Simulation summary

Task: estimate the RPA@r2SCAN result for HfSn2Se3S3 (space group R3).
Answer: formation energy -0.83 eV atom⁻¹

Q: What does DFT-PBEsol give for Pd5Ni2Sb (space group I4/mmm)?
A: The C13 is 173.5 GPa, the C33 is 220.2 GPa, the C44 is 90.49 GPa, the largest single-site spin moment (m_max) is 0.580 μB, the VRH Poisson's ratio is 0.365 and the longitudinal acoustic velocity (polycrystalline average) is 4.866 km s⁻¹.

Q: What does DFT (LDA) give for Ta4VMn5 (space group P4/mmm) (remark: doubtful: it includes the strain energy of another functional's geometry)?
A: The formation energy is -0.23 eV atom⁻¹.

Q: What does DFT-PBEsol give for LiNbRuSi (space group F-43m) (remark: doubtful: the gap is so narrow that the bands may be inverted)?
A: The effective mass of electrons is 0.30 mₑ.